Cs2NaTa3O9 in P-3m1; HSE06; cell volume per atom: 13 Å^3/atom
W2CrS4Se2 in P3m1; TASK; calculated E_g: 0.8 eV
Cs3FrAt4 in Im-3m, #229; r2SCAN+D3(BJ)-ATM; cell volume per atom: 52 Å^3/atom
Cu4AgAl in F-43m, #216; r2SCAN+SOC; cell volume per atom: 13 Å^3/atom
K2SnH6 in P-3m1; r2SCAN+D3(BJ); formation energy per atom: -0.1 eV per atom
Mg5BaP4 in P-3m1, #164; SG4; B_0: 60 GPa
Cs2LiSb in F-43m; PBEsol; calculated direct band gap: 1.225 eV
In2AuAgZr8 in C2/m, #12; r2SCAN; mean density of states in a window of roughly ±0.4 eV centred on E_F: 0.862 states/eV per atom